* AgBi12Ga11O48 (space group C2/m, No. 12), no spin: HSE heat of formation -1.08 eV/atom
* Na3Sr2TaO6 (space group C2/m): r²SCAN B_0 71 GPa
* FeAl7Nb8O32 (space group Pm, No. 6): r²SCAN heat of formation -3.00 eV/atom
* ordered Hg0.75Cd0.25SnB2O6 (space group R-3, No. 148): r2SCAN+rVV10 CB to CB+1 separation ΔE at the CBM k-point 1.97 eV, smallest energy separation to the next band among states near the valence band maximum 0.03 eV, m_h* along the lightest direction 2.19 m_0, largest principal effective mass of holes 4.59 m_0, magnitude of the exchange splitting of the valence band edge 0.00 eV, energy separation between the highest and second-highest valence bands at the VBM k-point 0.05 eV
* CsY30N30 (space group C2/m, No. 12): r2SCAN+rVV10 density ρ 5.80 g/cm3, signed distance to the hull of all other phases (positive above) 69 meV per atom, energy of cohesion 6.44 eV/atom, DOS at the Fermi level 0.08 per eV per atom
* Li5Ag4CuSc6In4O20 (space group C2/m, No. 12), (110)-oriented surface: r²SCAN surface formation energy 1.23 J m-2
* Na3Ga4Nb3N10 (space group P3m1, No. 156): r²SCAN total magnetic moment per atom 0.00 μB per atom
* cubic perovskite PrAlO3: r²SCAN G 152 GPa, elastic modulus (E) 370 GPa
* HgBe3Te4 (space group P-43m, No. 215): r2SCANh volume 25.4 A^3/atom
* Ni2CuSi (space group I4/mmm, No. 139): r²SCAN volume 10.7 A^3/atom
* Zr9Si7O32 (space group I-42m): r²SCAN density ρ 4.70 g/cm3, signed distance to the hull of all other phases (positive above) 54 meV per atom, energy of cohesion 7.05 eV/atom
* Ba2TiO4 (space group P21/c): DD-RSH-CAM with spin-orbit coupling theoretical bandgap energy 7.24 eV
* Zr5Si6Se4 (space group P4/n, No. 85): r²SCAN heat of formation -1.01 eV/atom
* Tl2Cd13Te16 (space group P-4m2, No. 115), Ag in an interstitial position (Ag_{i}): r2SCAN+rVV10 V(host + one Ag atom) − V(host) 30.8 Å³, net spin moment change of the simulation cell after inserting one silver atom 0.00 μB
* Mo8Si15As (space group P4mm): a learned potential, harmonic, on a structure that the potential relaxed and DFT didn't lowest zone-center optical phonon frequency (MLIP, imaginary shown as negative) 166 1/cm, maximum phonon frequency at Γ from a machine-learned interatomic potential (no NAC) 447 1/cm, lowest phonon frequency at cell-doubling wavevectors from a machine-learning potential (negative if imaginary) 107 1/cm, imaginary soft-mode frequency from an ML potential (most negative value, 0 if none) 0 1/cm, maximum phonon frequency (machine-learning potential) 447 1/cm, average phonon frequency from a machine-learning interatomic potential 282 1/cm
* Lu2Re3Al (space group P63/mmc), (0001) surface: r²SCAN work function φ 3.42 eV
* BaHf15O31 (space group P1, No. 1), (011)-oriented surface: r²SCAN (remark: may be polar) surface formation energy 1.15 J m-2
* LaCd3PSe3 (space group R3m): r2SCAN+rVV10 theoretical bandgap energy 1.42 eV
* CaAl2SiO6 (space group C2, No. 5): r2SCAN+U, at the ground state's structure estimated energy separation from the Ce³⁺ 5d state to the conduction band minimum 1.05 eV
* CeB2 (space group P6/mmm, No. 191), (20-21)-oriented surface: r²SCAN work function φ 2.90 eV
* HfSb5Se12 (space group P-1, No. 2): r2SCAN+rVV10 B_0 20 GPa
* BaCa2(O2)3 (space group C2/c, No. 15): r²SCAN total magnetic moment per atom 0.00 μB per atom
* Mg3Zn5Mo8O31(O2) (space group Pm, No. 6): HSEsol theoretical bandgap energy 4.67 eV
* Mo3Sb2O12 (space group Pbcn), (111) surface: r²SCAN surface formation energy 0.26 J m-2